{"compound": "amorphous Al2O3 with 7.2 OH/nm²", "system": "reaction W(CO)6 → W(CO)5* + CO at a full inhibitor layer of (dimethylamino)trimethylsilane (bound by SiMe3(NMe2) + H* → SiC3H9* + C2H7N; 2.7 per nm²), 1.11 nm² of surface per supercell", "method": "ωB97M-V//r²SCAN+rVV10", "remark": "not checked against measurements; one patch of a glass that a learned potential made; the slab has a lower form", "transition-state level, with the zero of energy at the separated reactants [eV]": 2.12, "activation barrier from the adsorbed state [eV]": 2.80, "change in transition-state energy on inhibition, inhibited minus uninhibited, most favourable site on each surface [eV]": 1.53, "reaction energy from the separated reactants to the adsorbed products [eV]": 1.73, "overall reaction energy, separated reactants to separated products [eV]": 1.01}
{"compound": "a-SiN:H ([H] = 20 at.%, cell composition Si44N62H26)", "system": "reaction Si-N + CH3OH → Si-OCH3 + H-N of one molecule with one Si-N bond, one representative bond, d(Si–N) = 1.76 Å, forming ∠Si–N–Si = 120° and 122°, attacked Si bound to 4 N, leaving N to 3 Si", "method": "r²SCAN+rVV10", "remark": "barely checked against measurements; the glass is a bond-switching model; other bonds change too; probably about 0.2 eV too low, to judge by coupled cluster on molecules; the highest of 2 saddles; the attacked bond doesn't fully break; a higher saddle may lie on the way", "barrier height from the molecule's lowest-energy configuration adjacent to the bond [eV]": 2.65}
{"compound": "OH⁺ + Be dissociation channel of gaseous Be(OH)⁺", "method": "ωB97M-V//ωB97X-D3(BJ)", "remark": "not checked against measurements", "fragmentation energy at 0 K [eV]": 9.36}
{"compound": "cubic PtAl", "space_group": "P213", "system": "free-standing 1.13 nm thick (111) film, 16-atomic-layer slab, asymmetrically terminated, top ending in Pt and truncated 0.87 Å above the next Al layer, 300 K, J ∥ [10-1]", "method": "PBEsol + non-self-consistent spin-orbit coupling on rescaled r²SCAN geometries", "remark": "not checked against measurements", "G_ball/W (ΔEF = -0.2 eV) [G₀/nm]": 3.12, "G_ball/W (ΔEF = -0.1 eV) [G₀/nm]": 2.82, "G_ball/W (ΔEF = +0.1 eV) [G₀/nm]": 3.58, "G_ball/W (ΔEF = +0.2 eV) [G₀/nm]": 3.20}